Computed values

Compound & Symmetry & Theory & Number of 5d electrons per lanthanum atom in filled states & Occupied La 5d band center relative to the Fermi level [eV] & Number of 4f electrons per lanthanum atom in filled states & Occupied La 4f band center relative to the Fermi level [eV] & Number of 3d electrons per copper atom in filled states & Occupied Cu 3d band center relative to the Fermi level [eV] \\
\hline
La-Cu-Al compound LaCu2Al5 & Immm & r2SCAN & 2.3 & -2.49 & 0.2 & -1.65 & 9.7 & -4.28 \\